{"compound": "Mg2Cd2BeSe5", "space_group": "Imm2", "method": "HSE06", "ΔEf [eV per atom]": -1.01}
{"compound": "Zr2N2S", "space_group": "I4/mmm", "method": "rSCAN", "ΔEf [eV per atom]": -1.82}